Computed values

formula & symmetry & case & method & remark & ²⁷Al isotropic hyperfine coupling constant [MHz] & b(²⁷Al) = (A$_∥$ − A$_{iso}$)/2 [MHz] \\
\hline
aluminium nitride (AlN) & - & substitutional Ti impurity at the Al site, charge -1, spin 1, about C3v symmetry, nucleus: Al with 4 N at 1.85 to 1.92 Å, 2.93 Å from the atom with the most spin, mean of 3 alike & HSE06 & the isotropic part lacks core polarization & 7.03 & 0.37 \\
sapphire (aluminium oxide) & - & substitutional C impurity at the O site paired with a substitutional La impurity at the Al site, charge -1, spin 1/2, about C1 symmetry, nucleus: Al with 5 O at 1.88 to 2.06 Å and 1 C at 1.89 Å, 1.89 Å from the atom with the most spin & DD-PBE0 on HSE06 geometries & the isotropic part lacks core polarization & -40.3 & 1.87 \\
rutile titania & P4$_2$/mnm & substitutional Al impurity at the Ti site paired with a substitutional F impurity at the O site, charge +1, spin 1/2, about C1 symmetry, nucleus: Al with 5 O at 1.85 to 1.94 Å and 1 F at 1.92 Å, part of the defect, 1.94 Å from the atom with the most spin & HSE06 & the isotropic part lacks core polarization & -19.8 & 1.10 \\
rutile germanium oxide & P4$_2$/mnm & substitutional Al impurity at the Ge site paired with an O-site vacancy, charge 0, spin 1/2, about C2v symmetry, nucleus: Al with 5 O at 1.77 to 1.86 Å, part of the defect, 3.72 Å from the atom with the most spin & r2SCAN on HSE06 geometries & this charge is never the stable one; the isotropic part lacks core polarization & 3.08 & 1.04 \\
4H-carborundum & - & substitutional Al impurity at the Si site paired with a substitutional Mg impurity at the Si site, 4H polytype, charge 0, spin 3/2, on the hexagonal site of Si and the quasi-cubic site of Si, about Cs symmetry, nucleus: Al with 4 C at 1.96 to 1.99 Å, part of the defect, 1.96 Å from the atom with the most spin & PBEsol on HSE06 geometries & the isotropic part lacks core polarization & -5.94 & 0.98 \\
rutile stannic oxide & P4$_2$/mnm & substitutional Al impurity at the Sn site paired with a substitutional Sb impurity at the Sn site, charge +1, spin 1/2, about C1 symmetry, nucleus: Al with 6 O at 1.85 to 2.12 Å, part of the defect, 2.12 Å from the atom with the most spin & HSE06 & the isotropic part lacks core polarization & -12.0 & 0.92 \\
alpha-quartz silicon dioxide & - & substitutional Al impurity at the Si site paired with interstitial Li, charge +1, spin 1/2, about C1 symmetry, nucleus: Al with 4 O at 1.67 to 1.82 Å and 1 Li at 2.58 Å, part of the defect, 1.82 Å from the atom with the most spin & r2SCAN on HSE06 geometries & HSE06, which gave the structure, may spread the hole too far; the isotropic part lacks core polarization & -22.1 & 0.85 \\
sinoite (disilicon dinitride oxide) & - & substitutional Al impurity at the Si site paired with a substitutional B impurity at the Si site, charge +1, spin 3/2, about C1 symmetry, nucleus: Al with 1 O at 1.67 Å and 3 N at 1.79 to 1.90 Å, part of the defect, 1.89 Å from the atom with the most spin & PBEsol on HSE06 geometries & the isotropic part lacks core polarization & -12.5 & 0.23 \\
hafnium zirconate (HfZrO$_4$) & Pc & substitutional Al impurity at the Hf site paired with a substitutional W impurity at the Hf site, polar orthorhombic phase, Hf and Zr in alternate (001) planes, charge -1, spin 1, about C1 symmetry, nucleus: Al with 6 O at 1.89 to 2.13 Å, part of the defect, 3.72 Å from the atom with the most spin & HSE06 & the isotropic part lacks core polarization & 4.01 & 0.56 \\